{"formula": "monoclinic AsGa₂Al₃N₆", "sg": "Cm, monoclinic", "xc": "MACE-MPA-0 (machine-learned potential)", "E_f [eV atom⁻¹]": -0.69}